Computed values

| formula | space group | case | theory | result |
|---|---|---|---|---|
| HfTi3N4 | C2/m | +1.2% biaxial strain in the (100) plane | GFN1-xTB (tight binding) | total energy per atom referenced to zero strain 3.634 meV/atom; mean in-plane stress σ<sub>∥</sub> (positive = tensile) 4.240 GPa |
| Hf<sub>4</sub>Se<sub>3</sub>S<sub>5</sub> | - | ultrathin sheet, +1.2% in-plane biaxial strain | SevenNet-0 (machine-learned potential) | total energy per atom referenced to zero strain 2.646 meV/atom; average in-plane stress σ<sub>2D</sub> (+ tensile, − compressive) 0.881 N/m |
| WInAl<sub>5</sub>O<sub>12</sub> | P1, No. 1 | +1% equibiaxial strain in (001) | PET-OMat-S (machine-learned potential) | total energy per atom referenced to zero strain 1.464 meV/atom; mean in-plane stress σ<sub>∥</sub> (positive = tensile) 2.341 GPa |
| 3C-SiC | F-43m | +4.5% biaxial strain in the (001) plane | PET-OMat-S (machine-learned potential) | total energy per atom referenced to zero strain 50.85 meV/atom; mean in-plane stress σ<sub>∥</sub> (positive = tensile) 16.23 GPa |
| zinc-blende boron phosphide | F-43m, No. 216 | +2.4% equibiaxial strain in (001) | PW91 | total energy per atom referenced to zero strain 14.58 meV/atom; mean in-plane stress σ<sub>∥</sub> (positive = tensile) 8.442 GPa |
| Sn<sub>5</sub>S<sub>2</sub>Se<sub>2</sub>Te | Imm2, No. 44 | -0.75% equibiaxial strain in (010) | PBEsol | total energy per atom referenced to zero strain 1.350 meV/atom; mean in-plane stress σ<sub>∥</sub> (positive = tensile) -1.116 GPa |
| BaSrZr2O6 | Pmm2 | -1.5% biaxial strain in the (001) plane | MACE-MPA-0 (machine-learned potential) | total energy per atom referenced to zero strain 6.463 meV/atom; mean in-plane stress σ<sub>∥</sub> (positive = tensile) -4.484 GPa |
| Ge<sub>4</sub>SSe<sub>3</sub> | Pm, No. 6 | -1.5% strain applied along the [010] axis | rev-vdW-DF2 | total energy per atom referenced to zero strain 0.876 meV/atom; uniaxial stress σ (positive in tension) -0.844 GPa |